Simulation summary

| compound | system | method | remark | result |
|---|---|---|---|---|
| Ge(111) capped by a monolayer of H, one on each topmost Ge | etch step (*Ge)3GeBr + HF(g) → (*Ge)2GeBrF + *GeH (HF breaking the Ge-Ge back bond), surface unit cell of 1.25 nm² | transition-state theory on ωB97M-V//r²SCAN+rVV10 | r2SCAN+rVV10 missed its lab check on barriers | base-10 logarithm of the forward rate per unoccupied site in s⁻¹, from the gas at 1 Torr, 25 °C -33.1; base-10 logarithm of the forward rate per unoccupied site in s⁻¹, from the gas at 1 Torr, 250 °C -17.6; base-10 logarithm of the forward rate per unoccupied site in s⁻¹, from the gas at 1 Torr, 600 °C -9.2; log10 of the first-order rate constant in s⁻¹ for reaction of the adsorbed reactant at 25 °C -27.6; log10 of the first-order rate constant in s⁻¹ for reaction of the adsorbed reactant at 250 °C -10.6 |
| a-SiO2 surface, F surface density 4.1 nm⁻² | etch step (*O)2SiF2 + Cl(g) → (*O)SiClF2 + *O• (Cl• breaking the Si-O back bond, from the Si side), site with one Si atom initially bonded to two F (1.56, 1.58 Å) and two O (1.60, 1.61 Å), 1.45 nm² surface cell | transition-state theory on rev-vdW-DF2//r²SCAN+rVV10 | r2SCAN+rVV10 missed its lab check on barriers; a lower path may exist; one patch of a glass that a learned potential made; one site of one small amorphous model; semilocal DFT tends to lower or remove radicals' barriers; the surface is metastable, as it has a lower form; without the halogen atom's spin-orbit coupling | base-10 logarithm of the forward rate per unoccupied site in s⁻¹, from the gas at 1 Torr, 25 °C -16.9; base-10 logarithm of the forward rate per unoccupied site in s⁻¹, from the gas at 1 Torr, 250 °C -7.8; base-10 logarithm of the forward rate per unoccupied site in s⁻¹, from the gas at 1 Torr, 600 °C -2.8 |